Calculated properties

Q: What does PBEsol ΔSCF on r2SCAN+rVV10 geometries give for a surface Ni atom (bonded to H, 6 Al and 4 Ni, and to Si of the adsorbate; 0.1 Å above the adsorbate-free surface's top heavy atom; one of 2 alike) beside intact adsorbed SiH2Cl2 on NiAl(110) (clean surface) (coverage 1.08 per nm²) (remark: its lab check passed, but had no case like this; partly dissociated, with a bond stretched by over 18%)?
A: The EB(Ni 2p3/2) (EF = 0, calibrated to one experimental line) is 853.38 eV and the Ni 2p3/2 BE shift from the substrate signal is 0.50 eV.

Q: What does RPBE ΔSCF on r2SCAN+rVV10 geometries give for a surface Ni atom (bonded to 5 Si, and to 2 C of the adsorbate; 0.2 Å above the adsorbate-free surface's top heavy atom) beside reacted MgCp2 (split into C5H5Mg (on Ni) and C5H5 (on Ni and Si)) on bare NiSi(010), in the setting Pnma, whose b is the shortest axis (coverage 0.89 per nm²) (remark: its lab check passed, but had no case like this; the thin slab distorts; the surface is metastable, as it has a lower form; its calibration, in a metal, may not carry over; other products may be lower)?
A: The EB(Ni 2p3/2) (EF = 0, calibrated to one experimental line) is 852.80 eV.